DFT results

Calculations on Tl2SrPbBr6 in No. 146 with r2SCAN meta-GGA yield a low-frequency dielectric constant of 11.4.